Calculated properties

Crystal, System, Functional, Remark, Result
"methylated amorphous SiO2 (a model of SiOCH), with 2.8 Si-CH3 and 1.4 OH per nm²", "HfCl4 adsorbed, 1.45 nm² cell", transition-state theory on optB88-vdW//r2SCAN+rVV10, not checked against measurements; one patch of a glass that a learned potential made; the slab may have a lower form, kB T² d ln k_des/dT for molecular desorption at 250 °C 0.92 eV; base-10 logarithm of the rate constant for desorption of the intact molecule in s⁻¹ at 150 °C 5.8; base-10 logarithm of the rate constant for desorption of the intact molecule in s⁻¹ at 250 °C 7.9; base-10 logarithm of the rate constant for desorption of the intact molecule in s⁻¹ at 350 °C 9.3; base-10 logarithm of the rate constant for desorption of the intact molecule in s⁻¹ at 450 °C 10.3
"amorphous Si₃N₄, surface groups: 4.3 NH₂/nm² + 4.3 NH/nm²", "Mo(CO)6 adsorbed on a full inhibitor layer of butanoic acid (bound by nPrCOOH + NH2* → C4H7O2* + NH3; 4.3 per nm²), less one molecule per cell,, 1.16 nm² cell", transition-state theory on r2SCAN+rVV10, not checked against measurements; one patch of a glass that a learned potential made; the slab has a lower form; with estimated vibrations, "kB T² d ln k_des/dT for molecular desorption at 250 °C 0.53 eV; lg(A/s⁻¹) for desorption of the undissociated molecule, T = 250 °C 16.4; base-10 logarithm of the rate constant for desorption of the intact molecule in s⁻¹ at 150 °C 10.0; base-10 logarithm of the rate constant for desorption of the intact molecule in s⁻¹ at 250 °C 11.3; base-10 logarithm of the rate constant for desorption of the intact molecule in s⁻¹ at 350 °C 12.1"
amorphous HfO₂ surface bearing 6.7 OH groups per nm², "dichlorobis(cyclopentadienyl)hafnium adsorbed on a full inhibitor layer of butanethiol (bound by BuSH + OH* → C4H9S* + H2O; 3.3 per nm²), less one molecule per cell,, 1.19 nm² cell", transition-state theory on r2SCAN+rVV10, not checked against measurements; one patch of a glass that a learned potential made; with estimated vibrations, "kB T² d ln k_des/dT for molecular desorption at 250 °C 0.72 eV; lg(A/s⁻¹) for desorption of the undissociated molecule, T = 250 °C 17.6; base-10 logarithm of the rate constant for desorption of the intact molecule in s⁻¹ at 150 °C 9.0; base-10 logarithm of the rate constant for desorption of the intact molecule in s⁻¹ at 250 °C 10.7; base-10 logarithm of the rate constant for desorption of the intact molecule in s⁻¹ at 350 °C 11.8"
"Ru (0001), bare", "pentakis(dimethylamido)tantalum adsorbed on a full inhibitor layer of bis(dimethylamino)dimethylsilane (bound by SiMe2(NMe2)2 → SiC6H17N2* + ½ H2; 1.9 per nm²), less one molecule per cell,, 1.57 nm² cell", transition-state theory on optB88-vdW//r2SCAN+rVV10, not checked against measurements; with estimated vibrations, kB T² d ln k_des/dT for molecular desorption at 250 °C 1.30 eV; base-10 logarithm of the rate constant for desorption of the intact molecule in s⁻¹ at 150 °C 4.2; base-10 logarithm of the rate constant for desorption of the intact molecule in s⁻¹ at 250 °C 7.1; base-10 logarithm of the rate constant for desorption of the intact molecule in s⁻¹ at 350 °C 9.1
"W (110), bare", "MoCl5 adsorbed on a full inhibitor layer of hexafluoroacetylacetone (enol) (bound by Hhfac → C5HO2F6* + ½ H2; 2.0 per nm²), 1.48 nm² cell", transition-state theory on optB88-vdW//r2SCAN+rVV10, not checked against measurements; with estimated vibrations, kB T² d ln k_des/dT for molecular desorption at 400 °C 2.18 eV; base-10 logarithm of the rate constant for desorption of the intact molecule in s⁻¹ at 250 °C -2.3; base-10 logarithm of the rate constant for desorption of the intact molecule in s⁻¹ at 400 °C 2.4; base-10 logarithm of the rate constant for desorption of the intact molecule in s⁻¹ at 550 °C 5.3
amorphous Al2O3 with 7.2 OH per nm², "MoO2Br2 adsorbed on a full inhibitor layer of acetylacetone (enol) (bound by Hacac + OH* → C5H7O2* + H2O; 3.6 per nm²), less one molecule per cell,, 1.11 nm² cell", transition-state theory on r2SCAN+rVV10, not checked against measurements; one patch of a glass that a learned potential made; the slab has a lower form; with estimated vibrations, "kB T² d ln k_des/dT for molecular desorption at 400 °C 1.06 eV; lg(A/s⁻¹) for desorption of the undissociated molecule, T = 400 °C 17.9; base-10 logarithm of the rate constant for desorption of the intact molecule in s⁻¹ at 250 °C 7.6; base-10 logarithm of the rate constant for desorption of the intact molecule in s⁻¹ at 400 °C 10.0; base-10 logarithm of the rate constant for desorption of the intact molecule in s⁻¹ at 550 °C 11.4"